First-principles data

r2SCAN+rVV10//rev-vdW-DF2 gives the reaction Sc(acac)3(g) + 3 [AlCl3]2(g) + 6 H2(g) → Al3Sc(s) + 3 Al(acac)Cl2(g) + 12 HCl(g) (acac: acetylacetonate) (remark: this method missed its lab check, putting depositions too far uphill) an E_elec(products) − E_elec(reactants) of 13.91 eV, a Gibbs free energy of reaction at 200 °C and 1 bar partial pressure of each gas of 10.29 eV, a Gibbs free energy of reaction at 300 °C and 1 bar partial pressure of each gas of 9.55 eV and a Gibbs free energy of reaction at 400 °C and 1 bar partial pressure of each gas of 8.82 eV.